First-principles data

| Crystal | Symmetry | Theory | Result | expt. |
|---|---|---|---|---|
| Na2FeNS | #24 | DFT-r2SCAN | density 3.03 g/cm³; energy above competing phases 250 meV/atom; cohesive energy 3.48 eV/atom | - |
| NaSbSe2 | #2 | DFT-r2SCAN | density 4.75 g/cm³; energy above competing phases 30 meV/atom; cohesive energy 2.90 eV/atom | NaSbSe2 (β, NaCl type, high-temperature modification, Fm-3m): density 4.73 g/cm³ (X-ray density) |
| Ag3Au2Cd | #189 | DFT-r2SCAN | density 12.94 g/cm³; energy above competing phases 3 meV/atom; cohesive energy 2.86 eV/atom; states at Fermi level 0.25 per eV per atom | - |
| KCoF4 | #160 | DFT-HSE06 | density 3.39 g/cm³; energy above competing phases 74 meV/atom | - |
| CsRb2Au3Bi2 | #160 | r²SCAN+rVV10 | density 7.84 g/cm³; energy above competing phases 29 meV/atom; cohesive energy 2.78 eV/atom | - |
| Bi3Ni4S3 | #11 | r²SCAN+rVV10 | density 8.63 g/cm³; cohesive energy 3.97 eV/atom; states at Fermi level 0.342 per eV per atom | - |
| Cd2SiS4 | #111 | DFT-r2SCAN | density 3.76 g/cm³; cohesive energy 3.43 eV/atom | - |
| K2ThI6 | #162 | r²SCAN+rVV10 | density 4.13 g/cm³; energy above competing phases 38 meV/atom; cohesive energy 3.40 eV/atom | - |
| Fe2O3 | P-1 | r²SCAN+U | density 4.84 g/cm³; energy above competing phases 68 meV/atom | Fe2O3 (hematite, R-3c): density 5.2 g/cm³ (298 K) |
| BOF | Pmn21 | r²SCAN+D4 | density 2.91 g/cm³; energy above competing phases 34 meV/atom | - |
| rhombohedral Bi2Te3 | #166 | r²SCAN+rVV10 | density 7.59 g/cm³; energy above competing phases -64 meV/atom; cohesive energy 2.79 eV/atom | density 7.65 g/cm³ (tellurobismuthite), cohesive energy 2.34 eV per atom (heats of formation) |
| LiTaSiO5 | #9 | DFT-PBE | density 4.98 g/cm³; energy above competing phases 11 meV/atom; cohesive energy 6.48 eV/atom | - |